Simulation summary

| compound | symmetry | functional | remark | formation energy per atom [eV per atom] |
|---|---|---|---|---|
| trigonal ScNaS2 | P-3m1 | SCAN | - | -2.04 |
| hexagonal PdTiAs | P-62m | TPSS | doubtful: it includes the strain energy of another functional's geometry | -0.74 |
| tetragonal AlCu5Ag2 | I4/mmm | MACE-MPA-0 (machine-learned potential) | - | 0.01 |
| Li3Lu3ZnAg2 | P-6 | HSE06 | - | -0.17 |
| orthorhombic CdAg2GeS2Se2 | Fmm2 | r2SCAN | - | -0.41 |
| W2Rh | Fd-3m | r2SCAN | - | 0.41 |
| NbV2Si | Ama2 | PBEsol | - | -0.43 |
| Sr2In | I4/mmm | optB88-vdW | - | -0.35 |